Computed values

orthorhombic FeNi₂Re (Pmma, No. 51) / DFT-r2SCAN / largest atomic moment 3.15 μB / magnetisation 0.59 T / size of the spin polarisation at Fermi level 18 % / lead of parallel spins over the best other order -35 meV per magnetic atom
tetragonal Co₃CuGa₂Ti₂ (P4/nmm, No. 129) / DFT-PBEsol (remark: the magnetic order is undecided) / largest atomic moment 0.61 μB / magnetisation 0.08 T / size of the spin polarisation at Fermi level 10 %
monoclinic NbNi₃Se₅ (C2/m, No. 12) / r2SCAN+rVV10 / largest atomic moment 1.15 μB / magnetisation 0.05 T / size of the spin polarisation at Fermi level 18 %
tetragonal CMnNb₃ (P4/nmm, No. 129) / DFT-r2SCAN (remark: the magnetic order is undecided) / largest atomic moment 3.02 μB / magnetisation 0.05 T / size of the spin polarisation at Fermi level 10 % / lead of parallel spins over the best other order -333 meV per magnetic atom